DFT results

compound & symmetry & system & method & remark & result \\
\hline
InAl$_{6}$PAs$_{6}$ & Imm2 & - & DFT (r2SCAN) & doubtful: it includes the strain energy of another functional's geometry & E$_{f}$ -0.60 eV atom⁻¹ \\
TaNbN$_{2}$ & P3m1 & -1% [11-20] uniaxial strain & rSCAN & - & density of states within about 0.4 eV of the Fermi energy 0.164 states/eV per atom; E$_{strain}$ 1.825 meV per atom; σ$_{uniaxial}$ (tensile > 0) -5.365 GPa \\
Sn$_{7}$Si$_{5}$ & P3m1 & - & DFT-PBEsol & - & atomic volume 28.0 A^3/atom \\
Sb$_{2}$Te$_{3}$ & - & nanosheet, in-plane strain: +1.5%, biaxial & CHGNet 0.3.0 (machine-learned potential) & - & E$_{strain}$ 0.962 meV per atom; average in-plane stress σ$_{2D}$ (+ tensile, − compressive) 0.267 N/m \\